First-principles data

r²SCAN run on Al in Fm-3m, No. 225, (111) cleavage through a layer of interstitial H, H coverage of the plane 29.04 atoms nm⁻² or 2 per primitive 1×1 cell, no net cell charge, cleavage through a 2.30 Å interlayer gap (remark: not checked against measurements; the guests by themselves already part the crystal) finished: change in rigid work of separation per H atom relative to the pure crystal = -0.05 eV, critical cleavage stress σ_c for rigid separation = 11.1 GPa, relative change in peak traction with respect to the pure crystal = -18.2 %